Ti6TaRh5 in Pmmm (no spin) was studied in r2SCAN, where its enthalpy of formation equals -0.7 eV per atom.